Li3AlGa2S6 (Cm, #8) / RPA@r²SCAN (remark: doubtful: it includes the strain energy of another functional's geometry) / mixing enthalpy with respect to R3m LiAlS2 and R3m LiGaS2: 3.380 meV/atom